Within r2SCAN+D3(BJ), Zn$_{6}$Bi$_{3}$BrCl$_{2}$ (P31m, trigonal) is found to have an average volume per atom of 28.8 Å³ per atom.
Within rev-vdW-DF2, PbSi$_{3}$C (C2/m, monoclinic) (at p = 4 GPa) is found to have a lattice parameter along the a axis of 11.08 Å, a unit-cell edge length b of 3.063 Å, a unit-cell parameter c of 11.54 Å, a volumetric mass density of 5.801 g cm⁻³, an average nearest-neighbor distance of 2.090 Å and a shortest C–neighbor distance in the first coordination shell of 1.552 Å.
Within HSE06, Mn2HfTiO6 (R3) is found to have a computed smallest direct gap of 3.483 eV and a largest atomic spin magnetic moment of 4.549 μB.
Within PBE, ZrV$_{4}$N$_{5}$ (R$\bar{3}$m, rhombohedral) (in the ZrTi$_{4}$N$_{5}$ lattice) is found to have a density of states within about 0.2 eV of the Fermi energy of 0.784 states/eV per atom.
Mn5FeSn2 (Amm2) was studied in PET-OMat-S (machine-learned potential), where its polycrystalline shear modulus in the Voigt-Reuss-Hill approximation equals 58.57 GPa and its Young's modulus (Voigt–Reuss–Hill average) equals 149.8 GPa.
Within rev-vdW-DF2, K3BaSe2I (P4/mmm) is found to have an electron effective mass m* of 0.29 m_0.
Within PET-OMAD-S (machine-learned potential), Sn$_{3}$P$_{4}$ (P6$_{3}$/m, hexagonal) (remark: without LO-TO splitting) is found to have a top zone-centre optical mode of 372 cm-1.
Within PBE, PbSnSSe (Pmm2, orthorhombic) ((001)-plane biaxial strain: -1.5%) is found to have a lowest zone-center optical phonon frequency (negative if imaginary) of 42.42 cm-1.
Within r2SCAN, InGaSTe (Fmmm, orthorhombic) (at p = 1 GPa) is found to have a lattice parameter along the a axis of 6.910 Å, a unit-cell edge length b of 10.88 Å, a unit-cell parameter c of 11.42 Å, a volumetric mass density of 5.327 g cm⁻³, an average nearest-neighbor distance of 2.776 Å and a shortest Ga–neighbor distance in the first coordination shell of 3.303 Å.
ordered Hf$_{0.5}$Zr$_{0.5}$O$_{2}$ (Pc, monoclinic) ((100)-plane biaxial strain: -1%) was studied in PBE, where its computed smallest direct gap equals 3.994 eV.
CuGaO2 (P4mm) was studied in LDA, where its density of states within about 0.2 eV of the Fermi energy equals 0.319 states/eV per atom and its Fermi-surface average of v$_{F}$ equals 5.695 10⁵ m/s.
LiTi$_{3}$O$_{6}$ (P$\bar{3}$m1, trigonal) was studied in r2SCAN+rVV10, where its density of states within about 0.2 eV of the Fermi energy equals 0.537 states/eV per atom, its near-E$_{F}$ spin polarization equals 82.43 % and its largest atomic spin magnetic moment equals 0.442 μB.